DFT results

Compound & Symmetry & Case & Functional & Result \\
\hline
ZnZrO3 & Pnma & - & MACE-MPA-0 (machine-learned potential) & arithmetic mean of the Voigt and Reuss shear moduli 73.30 GPa; Hill-averaged Young's modulus 192.2 GPa; νH 0.311; polycrystalline P-wave velocity 6.846 km/s; transverse elastic wave velocity in the polycrystal 3.584 km/s; elastic Debye temperature θD 522.7 K \\
tetragonal TiCoNi2Ge2 & P4mm, #99 & on the lattice of TiPdNi2Ge2 & PBEsol+SOC & calculated band gap Eg 0.0 eV \\